{"formula": "triclinic ZnTaO3F", "sg": "P-1", "xc": "r2SCAN shifted to the HSE06 gap", "n(589 nm) at 36° from the b axis": 1.83, "real part of the refractive index at 589 nm with the electric field 37° off the a axis": 1.88, "n(589 nm) at 12° from c": 1.99}